Within PET-OMAD-S (machine-learned potential), MoRu₁₁ (R32) (uniaxial strain ∥ [11̄00]: -0.5%) is found to have a volume of 13.4 Å³ per atom.